{"formula": "TaRu2Ti", "sg": "Fm-3m, No. 225", "xc": "DFT-r2SCAN", "remark": "without LO-TO splitting", "top optical phonon [cm⁻¹]": 223}
{"formula": "MgZnO2", "sg": "Cmmm", "case": "+1% biaxial strain in the (001) plane", "xc": "rigid-ion Morse (force field)", "volume [Å³ per atom]": 12.5}